Computed values

tetragonal Hf4 I2 Mg1 N6 Zn1 in I4/mmm | r2SCAN+SOC (remark: doubtful: it includes the strain energy of another functional's geometry) | MgHf2N3I–ZnHf2N3I mixing energy (P4/mmm endmembers as reference): -0.318 meV per atom